Computed values

With DFT (r2SCAN), we obtain for Zn3GaAl12 (P4/mmm) a shear modulus of 34.6 GPa, a Young's modulus of 91.7 GPa, a Poisson ratio of 0.33, a density of 3.88 g/cm³, a hydrostatic bulk modulus of 87.9 GPa and a universal anisotropy index of 0.00.

With r2SCAN+rVV10, we obtain for La4BiSb2P (P2/m, no. 10) a wavelength (dip in reflectance) of 580 nm and a reflectance (dip in reflectance) of 32 %.

Calculations on Ag5ZnIn (P4/mmm, no. 123) with DFT (r2SCAN) yield a states at the Fermi level of 0.33 per eV per atom.

Calculations on MgNi3Al2 (P4/mmm, no. 123) with DFT (r2SCAN) yield a bulk modulus of 135 GPa.

With hybrid DFT (HSE06), we obtain for KNi(N2HS2)(CN)2 (P21/c, no. 14) a calculated band gap of 2.46 eV.

Calculations on Rb6PuO6 (R-3, no. 148) with DFT (r2SCAN) yield a magnetisation of 0.083 T.

Calculations on KMn(SeO4)2 (P-1, no. 2) with hybrid DFT (HSE06) yield a calculated band gap of 3.14 eV.

With DFT (r2SCAN), we obtain for Y5Si4 (Pnma, no. 62) a mean Bader basin volume (Y) of 17.3 Å³ and a mean Bader basin volume (Si) of 31.0 Å³.

With DFT (r2SCAN), we obtain for Zr6VAs2 (P-62m, no. 189) a states at the Fermi level of 0.77 per eV per atom.

Calculations on LaRh5Si2 (Immm, no. 71) with DFT (r2SCAN) yield an interband ε2 (3 eV) of 14 and an interband ε2 (5 eV) of 6.6.

Calculations on InPuSnBr6 (P-31c, no. 163) with hybrid DFT (HSE06) yield a calculated least direct gap of 2.30 eV.

With DFT (r2SCAN), we obtain for Ba2IrCuGa6 (R-3m, no. 166) a nearest neighbours (Ir–Ga) of 2.47 Å, a nearest neighbours (Cu–Ga) of 2.52 Å and a nearest neighbours (Ba–Ga) of 3.52 Å.

With r2SCAN+U, we obtain for Ca2CoHfO6 (P21/c) a formation energy of -2.80 eV/atom.

Calculations on CsGaAl2Cl8 (R-3, no. 148) with r2SCAN+rVV10 yield an electron density of states mass of 0.74 m_e, an effective density of conduction states at 300 K of 1.6e+19 per cm³, a distance to the next conduction band of 0.38 eV, a hole mass of 7.4 m_e, a hole density of states mass of 14 m_e and an effective density of valence states at 300 K of 1.3e+21 per cm³.

Calculations on V2Fe (I4/mmm, no. 139) with DFT (r2SCAN) (remark: With all its spins parallel, the crystal lies 12 meV per spin above this order in r2SCAN, which is far less than in the model. So its spins don't follow the model, and none of these values can be relied on) yield a mean spins with what they induce (V) of 1.37 μB and a mean spins with what they induce (Fe) of 2.02 μB.

With DFT (r2SCAN), we obtain for Ba3PdIn3Sn2 (P-62m) a width of hyperbolic range of 0.00 eV and a mean interband ε2 from 800 to 2500 nm of 30.